DFT results

Calculations on CoNiPd (Imm2) with GGA-PBEsol (remark: without LO-TO splitting) yield a top zone-centre optical mode of 253 cm-1.
With SevenNet-0 (machine-learned potential), we obtain for Sc2PbHfO6 (R3) (fixed Sc2PbTiO6 cell) (remark: without LO-TO splitting) a top zone-centre optical mode of 661 cm-1.